Within r2SCAN+rVV10, the reaction Mo(cht)(CO)3 → C10H7MoO3* + H* (by C-H scission, on the surface's metal atoms; Mo(cht)(CO)3 = tricarbonyl(cycloheptatriene)molybdenum) at a full inhibitor layer of 3-hexyne (bound by hexyne → C6H9* + ½ H2; 2.8 per nm²) on bare TiN(100) (1.78 nm² cell) is found to have a reacting C···H separation at the transition state of 1.82 Å, a reacting H···Ti separation at the transition state of 1.99 Å and a reacting C···Ti separation at the transition state of 3.71 Å.